Calculated properties

crystal  system  theory  remark  zero-point energy contribution to the sublimation enthalpy [kJ mol⁻¹]
solid Al(C2H6Te)Cl3 (C2H6Te has SMILES C[Te]C)  molecular crystal, space group Pbcm, 4 formula units per primitive cell  rev-vdW-DF2  this method missed its lab check on differences between like compounds  -3.7
the sublimation 1/2 Cu2(C11H23N2O)2(s) → CuC11H23N2O(g) (C11H23N2O has SMILES CC(C)N=C([N-]C(C)C)OC(C)(C)C)  molecular crystal, space group Pbca, 4 formula units per primitive cell  rev-vdW-DF2  this method missed its lab check on differences between like compounds  -8.2
the sublimation 2 SnCl2(s) → Sn2Cl4(g)  chain structure, space group Pnma, 4 formula units per primitive cell  rev-vdW-DF2  this method missed its lab check on differences between like compounds  -0.8
solid Zn(C11H25NPSe)2 (C11H25NPSe has SMILES CC(C)N=P([Se-])(C(C)(C)C)C(C)(C)C)  molecular crystal, space group P21  rev-vdW-DF2  this method missed its lab check on differences between like compounds  0.0
solid Ru(C5H4Me)(CO)2Cl  molecular solid crystallizing in P21/c, primitive cell containing 4 formula units  rev-vdW-DF2  this method missed its lab check on differences between like compounds  -2.9
sublimation of solid Nb4Cl16F4 to gaseous Nb4Cl16F4  molecular crystal in the P-1 structure, primitive cell of 1 formula unit  rev-vdW-DF2  this method missed its lab check on differences between like compounds  -2.5
solid Ti2(C4H10Se2)Cl8 (C4H10Se2 has SMILES CC[Se][Se]CC)  molecular solid, space group P3121, 3 formula units in the primitive cell  rev-vdW-DF2  this method missed its lab check on differences between like compounds  -1.8
sublimation of solid Mo2Cl10 to gaseous Mo2Cl10  crystal of discrete molecules packed in Pnma, primitive cell of 4 f.u.  rev-vdW-DF2  this method missed its lab check on differences between like compounds; the crystal's electronic state is unsure  -1.9